DFT results

Task: estimate the PBEsol result for the band of the wag of CH2 bonded to C and N (mixed with the umbrella of CH3 bonded to C; 2 modes per cell) at the reacting site before the step O-H* + (O)2Hf(NEtMe)2* → (O)3Hf(NEtMe)* + HNEtMe (earlier: Hf(NEtMe)4 binds at O-H and loses NEtMe as HNEtMe, then the grafted group loses NEtMe as HNEtMe to another O-H) on a-SiO2 (4.1 OH/nm²) (in-plane cell area of 1.5 nm²) (remark: not checked against measurements; one small patch, and a learned potential made the glass).
Answer: out-of-plane IR intensity per cell 3.3 km/mol